Calculated properties

| crystal | symmetry | system | method | remark | result |
|---|---|---|---|---|---|
| HgZnSTe | R3m | - | LDA | - | density of states N(E) averaged over approximately E$_{F}$ ± 0.2 eV 0.055 states/eV per atom |
| Mn$_{2}$Co$_{3}$Ni$_{3}$ | P$\bar{4}$m2 | +1% uniaxial strain along [001] | PBEsol | - | density of states N(E) averaged over approximately E$_{F}$ ± 0.2 eV 1.462 states/eV per atom; spin polarization near E$_{F}$ 17.83 %; maximum local spin moment 2.729 Bohr magnetons |
| orthorhombic SrCuO$_{2}$ | - | - | LDA | - | density of states N(E) averaged over approximately E$_{F}$ ± 0.2 eV 0.166 states/eV per atom |
| LaZn$_{3}$C$_{2}$ | P6/mmm | - | PBEsol | doubtful | density of states N(E) averaged over approximately E$_{F}$ ± 0.2 eV 0.350 states/eV per atom |
| ordered GaSb$_{0.75}$As$_{0.25}$ | P$\bar{4}$3m | - | r2SCAN+SOC | doubtful | density of states N(E) averaged over approximately E$_{F}$ ± 0.2 eV 0.017 states/eV per atom |
| HfN (hafnium(III) nitride) | P6$_{3}$/mmc | started as NiAs type | PBE | - | density of states N(E) averaged over approximately E$_{F}$ ± 0.2 eV 0.372 states/eV per atom; Fermi velocity averaged over the Fermi surface 4.978 10⁵ m/s; total-energy difference E − E_P63/mmc 326.5 meV per atom |
| β′-NbRu | - | - | PBE | - | density of states N(E) averaged over approximately E$_{F}$ ± 0.2 eV 1.219 states/eV per atom; Fermi velocity averaged over the Fermi surface 4.428 10⁵ m/s |
| IrCo$_{2}$Al | Immm | -1.5% uniaxial strain along [100], other dimensions held | PBEsol | doubtful: the average over energy may be far from the value at the Fermi level itself, and can even change the other way | density of states N(E) averaged over approximately E$_{F}$ ± 0.2 eV 1.030 states/eV per atom |
| W$_{2}$Si$_{3}$C$_{5}$ | I$\bar{4}$m2 | -1% biaxial strain in the (001) plane | PBEsol | doubtful: the average over energy may be far from the value at the Fermi level itself, and can even change the other way | density of states N(E) averaged over approximately E$_{F}$ ± 0.2 eV 0.343 states/eV per atom |
| ordered Zr$_{0.5}$Ti$_{0.5}$Si | P2$_{1}$/m | - | vdW-DF-C09 | - | density of states N(E) averaged over approximately E$_{F}$ ± 0.2 eV 0.300 states/eV per atom |
| Pb$_{5}$C$_{3}$Ge$_{2}$ | P3m1 | - | PBEsol | - | density of states N(E) averaged over approximately E$_{F}$ ± 0.2 eV 0.276 states/eV per atom |
| SbAgSn$_{2}$Bi$_{2}$ | P$\bar{6}$m2 | - | PBEsol | doubtful: the k-mesh, or the interpolation on it, may be too coarse | density of states N(E) averaged over approximately E$_{F}$ ± 0.2 eV 0.449 states/eV per atom |